tungsten dioxide, isolated sheet | PBEsol | ionization potential: 6.39 eV
Hf₂Ti₂S₄TeSe₃, isolated sheet, +1.5% uniaxial strain along the shortest lattice vector | revPBE (remark: doubtful) | ionization potential: 5.38 eV
boron nitride, isolated sheet | HSE06 | ionization potential: 6.62 eV
silicon diselenide, isolated sheet | PBE | ionization potential: 5.66 eV
indium monofluoride, isolated sheet | HSE06@PBE | ionization potential: 5.27 eV
Sb2Te3, sheet | HSE06 | ionization potential: 5.20 eV
GeSc₂Te₄, isolated sheet, +0.8% uniaxial strain along the shortest lattice vector | HSE06 | ionization potential: 5.52 eV
Sr3SnO4, sheet | PBE (remark: doubtful) | ionization potential: 3.00 eV
AlGa₅Se₆, isolated sheet, in-plane strain: -0.75%, biaxial | r2SCAN (remark: doubtful) | ionization potential: 6.07 eV
Sb₂Ge₃O₉, isolated sheet | PBEsol | ionization potential: 6.43 eV
AsSbSeTe₂, isolated sheet | RPBE+D3 | ionization potential: 4.83 eV
Ga4TeSSe2, sheet | PBE+D4 (remark: doubtful) | ionization potential: 5.50 eV
Ga₃Se₂S, isolated sheet, in-plane strain: +1.5%, biaxial | PBE | ionization potential: 5.89 eV
gallium(II) sulfide, isolated sheet | r2SCAN+D3(BJ) | ionization potential: 6.52 eV
Ga₄Te₂SeS, isolated sheet, +1% uniaxial strain along the shortest lattice vector | LDA | ionization potential: 5.62 eV
InSe, sheet, +1% biaxial strain in its plane | HSE06 | ionization potential: 6.40 eV
In₆Se₅S, isolated sheet, in-plane strain: +1%, biaxial | PBE0@PBE (remark: doubtful) | ionization potential: 6.72 eV
GeSb₂S₂Te₂, isolated sheet | LDA (remark: doubtful) | ionization potential: 6.44 eV
GST124, isolated sheet | PBE0@PBE (remark: doubtful) | ionization potential: 5.00 eV
WTeO, isolated sheet | PBEsol | ionization potential: 3.84 eV
PbZrBr₆, isolated sheet, in-plane strain: +3%, biaxial | HSE06@PBE | ionization potential: 7.73 eV
MoSSe, isolated sheet | r2SCAN (remark: doubtful) | ionization potential: 5.46 eV
SnPtS₄, isolated sheet | PBE | ionization potential: 6.14 eV
GeBi₂Te₄, isolated sheet | HSE06 | ionization potential: 5.45 eV
BiTeI, sheet | BLYP (remark: doubtful) | ionization potential: 5.86 eV
BiSbSeTe₂, isolated sheet | PBE | ionization potential: 5.10 eV
Zr₂S₃Se, isolated sheet | LDA | ionization potential: 6.20 eV
molybdenum diselenide, isolated sheet, uniaxially strained by +1% along a shortest lattice vector, transverse dimensions unchanged | HSE03 | ionization potential: 5.65 eV
As₂Sb₂S₃Te₃, isolated sheet | HSEsol (remark: doubtful) | ionization potential: 5.09 eV
BiSb₃Se₂Te₄, isolated sheet, -0.5% uniaxial strain along the shortest lattice vector | PBEsol | ionization potential: 5.05 eV
In4Te2SeS, sheet, -1.5% uniaxial strain along a shortest lattice vector | PBE (remark: doubtful) | ionization potential: 5.19 eV
ZrSnS₂Se₂, isolated sheet, in-plane strain: +1%, biaxial | PBEsol | ionization potential: 6.32 eV